* Rh$_2$ZnTe$_4$ (Fd$\bar{3}$m): r2SCAN+rVV10 V/N 24.9 Å³/atom
* CaK$_6$Cl$_8$ (Fm$\bar{3}$m): a fit to the RPA's screening (on r2SCAN's bands) screening wavenumber 1.25 Å⁻¹
* PbCaSe$_2$ (P4/mmm): strained cells' levels (r2SCAN, without spin-orbit coupling) hole deformation potential Ξ$_h$ 2.1 eV
* Tb$_2$OBr$_3$ (C2/m), start: r²SCAN: GW (G0W0@r2SCAN) (remark: 4f levels left out) calculated E$_{gap}$ 1.94 eV
* Sc$_7$S$_8$ (Fm$\bar{3}$m): DFT-r2SCAN bulk modulus B$_0$ 93 GPa
* HfSnO4 (P21/c), (111) surface: DFT-r2SCAN specific surface energy 1.60 J m-2
* sillenite Bi12AlO20(111) surface: DFT-r2SCAN specific surface energy 0.45 J m-2
* Ge$_4$SiO$_4$TeSe$_5$ (P$\bar{4}$): DFT-r2SCAN net magnetization 0.00 μB/atom